Calculated properties

VASP (PBE) predicts that a 4H-BP drift region 20 µm thick with a doping level of 4 × 10¹⁵ cm⁻³ (remark: an upper limit) has a log10 of the tunnelling current at breakdown of -20 A/cm².